Simulation summary

We ran MACE-MPA-0 (machine-learned potential) on cubic Ti3Ru (Fm-3m, cubic) and found that its energy relative to the Immm phase is 100.6 meV/atom.